Calculated properties

KSbTe2 in P4mm by DFT (PBEsol) → computed E_gap 0.22 eV
Ge2SSe in I41/amd, pressure: 2 GPa by HSE06 hybrid DFT → volume per atom 20.3 Å3/atom
Be4SeO3 in P-43m by DFT (PBEsol) → double refraction (ne − no) 0.000
YSc2InN4 in Pmmm by PET-OMAD-S (machine-learned potential) → lowest zone-center optical phonon frequency (negative if imaginary) 122.7 cm⁻¹
In7N2P5 in R3m by OFR2 (remark: doubtful: it includes the strain energy of another functional's geometry) → heat of formation -0.14 eV/atom
In3As2Sb in P63mc by r2SCAN meta-GGA → heat of formation -0.31 eV/atom
ScBiSbInO6 in R3, at 6 GPa by GLLB-SC → computed lowest direct bandgap 4.687 eV
C16 Zr2Ni by HSE06 hybrid DFT → electronic density of states near the Fermi level (within about 0.4 eV) 0.741 states/eV per atom
VTa4NbC6 in P3m1 by rSCAN → electronic density of states near the Fermi level (within about 0.4 eV) 0.352 states/eV per atom
Si2GeSn in P3m1, at 1.5 GPa by SCAN → electronic density of states near the Fermi level (within about 0.2 eV) 0.091 states/eV per atom
Y2PtCu in Amm2 by HISS → electronic density of states near the Fermi level (within about 0.2 eV) 0.471 states/eV per atom, average Fermi velocity 5.169 10⁵ m/s
Sr2CaAl3 in P4/mmm by OFR2 → electronic density of states near the Fermi level (within about 0.2 eV) 0.580 states/eV per atom
Pt2ZnGa2 in P-3m1 by MS0 → electronic density of states near the Fermi level (within about 0.2 eV) 0.285 states/eV per atom
CaLa2Au in R-3m by HSE06 hybrid DFT → computed E_gap 0.00 eV
Ba2Sr2As2O in I4/mmm, on the lattice of Ba2Ca2As2O by DFT (PBEsol) → computed E_gap 0.22 eV
In5Al2P4As3 in R3m by PET-OMAD-S (machine-learned potential) → lowest zone-center optical phonon frequency (negative if imaginary) 28.00 cm⁻¹
Fe3SnAl2 in P4/mmm by DFT-LDA → total magnetic moment per atom 0.18 μB per atom
Hf2SnS2Se4 in P3m1 by MN15 → computed E_gap 2.33 eV
Hf2VSe4Te2 in P3m1 by rVV10 (remark: without LO-TO splitting) → highest phonon wavenumber at q = 0 (without LO–TO splitting) 235 cm⁻¹
La4BiSbO4 in Cmmm by SevenNet-l3i5 (machine-learned potential) → volume per atom 23.5 Å3/atom
CaIn3Zn in I4mm by r2SCAN meta-GGA → density ρ 6.032 g/cm3, average nearest-neighbor distance 2.815 angstrom, cell parameter a 4.522 angstrom, cell length c 12.12 angstrom, mean first-shell distance at the In site 3.001 angstrom
CdZn4S5 in R3m by r2SCAN meta-GGA → electron effective mass m* 0.19 m₀
Mo3WN4 in P-6m2, +1.6% uniaxial deformation along [11-20] by MGGAC → electronic density of states near the Fermi level (within about 0.2 eV) 0.526 states/eV per atom
ZrCdZn2 in F-43m by PET-OMAD-S (machine-learned potential) → VRH shear modulus G 18.14 GPa, E_VRH 51.22 GPa, C11 109.3 GPa, C12 90.67 GPa, C44 28.30 GPa, isotropic Poisson ratio (VRH) 0.412
La2HfN in Immm by r2SCAN meta-GGA → density ρ 7.511 g/cm3, average nearest-neighbor distance 2.379 angstrom, cell parameter a 3.764 angstrom, b lattice parameter 4.350 angstrom, cell length c 12.70 angstrom, average nearest-neighbor distance at the 2-coordinate La site 2.582 angstrom
ZrFe4Pd in F-43m by r2SCAN meta-GGA → volume per atom 13.9 Å3/atom
Pd2AuZn3 in P4/mmm, (001) plane strained biaxially by +0.5% by HSE06 hybrid DFT (remark: without LO-TO splitting) → highest phonon wavenumber at q = 0 (without LO–TO splitting) 194 cm⁻¹
K2AsBr5 in C2, constrained to the K2SbBr5 lattice by DFT (PBEsol) → computed E_gap 2.05 eV
Hf2S2SeTe in P3m1 by rVV10 → C33 42.95 GPa, C44 10.13 GPa, isotropic Poisson ratio (VRH) 0.241
A15 Nb3Sn, +1.6% uniaxial deformation along [001] by HSE06 hybrid DFT → computed E_gap 0.00 eV [measured: unstrained Nb3Sn (A15, Pm-3n): band gap 0 eV (a metal, no gap)]
KNaCdSe2 in I-4m2 by r2SCAN meta-GGA → directionally averaged hole effective mass (harmonic mean) 0.577 m₀
WPt8 in I4/mmm by HSE06 hybrid DFT (remark: without LO-TO splitting) → highest phonon wavenumber at q = 0 (without LO–TO splitting) 188 cm⁻¹